Simulation summary

1. tetragonal BaSrF4 (P4/nmm): GGA-PBEsol lattice constant a 4.196 Å, lattice constant c 11.97 Å, density 4.741 g/cm³, mean distance to the nearest neighbour 2.562 Å, shortest distance from Sr to its first shell of neighbours 2.527 Å, longest distance from Sr to its first shell of neighbours 2.532 Å
2. orthorhombic SnCdO2 (Cmc21): DFT-LDA (remark: doubtful: the gap is so narrow that the bands may be inverted) hole mass (harmonic mean over directions) 0.575 m_e
3. 6H-ZnS, initialized in form 1 of P63mc: GGA-PBE energy relative to the wurtzite structure -2.01 meV/atom
4. orthorhombic AgCu3O8 (Amm2): GGA-PBE density of states within about 0.4 eV of the Fermi level 0.527 states/eV per atom